DFT results

orthorhombic lanthanum nickel aluminum germanide La2Ni3AlGe4 (C222), As substituting for Ge (site 1 of 3), site fraction 1/12; HSE; substitution energy -0.38 eV
stannite copper cadmium tin sulphide (I-42m), vanadium substituting for Cd, site fraction 1/4; GGA-PBEsol; substitution energy 0.23 eV
tetragonal lead(II) titanate (P4mm), Cr substituting for Ti, site fraction 1/8; HSE (remark: doubtful: it includes the strain energy of another functional's geometry); substitution energy 4.75 eV
monoclinic SiSe2 (silicon(IV) selenide) (P2_1/c), Re substituting for Si (site 2 of 2), site fraction 1/8; vdW-DF-cx (remark: doubtful: it includes the strain energy of another functional's geometry); substitution energy 3.21 eV